DFT results

Compound & Case & Method & Remark & Electronic reaction energy [eV] & Reaction free energy with each gas at 1 bar (200 °C) [eV] & Reaction free energy with each gas at 1 bar (300 °C) [eV] & Reaction free energy with each gas at 1 bar (400 °C) [eV] \\
\hline
reaction MoOF4(g) + 2 Al(CH3)3(g) → Mo(s) + 2 Al(CH3)F2(g) + CO(g) + 3 CH4(g) & - & RPBE//rev-vdW-DF2 & this method missed its lab check, putting depositions too far uphill & -3.99 & -5.65 & -5.99 & -6.32 \\
reaction Ru(CH2CHCHCH2)(PhEt)(g) + 12 HCOOH(g) → Ru(s) + 24 CO(g) + 20 H2(g) & PhEt: ethylbenzene & RPBE//rev-vdW-DF2 & this method missed its lab check, putting depositions too far uphill & 24.99 & -0.73 & -5.01 & -9.32 \\